DFT results

| Crystal | Symmetry | Case | Theory | Net spin moment of the cell [μB] | Largest spin moment on one atom [μB] |
|---|---|---|---|---|---|
| orthorhombic TiVO₄ | Cmmm | neutral Ti vacancy (Vac_Ti), supercell size: 24 atoms | DFT (PBEsol) | 0.000 | 0.000 |
| SnS2 | Fd-3m | neutral Sn vacancy, 48-atom cell | PBE+D3 | 2 | 0.376 |